Relaxed structures from a DFT study of the gas-phase oxidative addition Rh(acac)(CO) + GeH4 → RhH(GeH3)(acac)(CO); acac: acetylacetonate

They can include metastable forms and fragments. Learned potentials proposed many of the starting structures.

A free molecule (6 C, 1 Ge, 11 H, 3 O and 1 Rh atoms, singlet), relaxed in ωB97X-D3(BJ):
22
pbc="F F F"
Rh 0.288 1.232 -1.1
C -0.999 0.02 2.841
H -1.756 0.804 2.998
H -1.355 -0.924 3.275
H -0.084 0.342 3.36
C -0.71 -0.093 1.363
O -0.289 0.986 0.827
C -0.925 -1.316 0.71
H -1.301 -2.143 1.313
C -0.716 -1.561 -0.661
C -1.037 -2.925 -1.224
H -1.416 -3.619 -0.463
H -1.786 -2.812 -2.023
H -0.129 -3.343 -1.685
O -0.27 -0.725 -1.509
C 0.85 1.554 -2.827
O 1.208 1.768 -3.889
Ge 2.197 2.366 -0.258
H 1.924 3.155 1.03
H 3.129 1.179 0.068
H 2.898 3.282 -1.277
H 0.28 2.774 -0.87
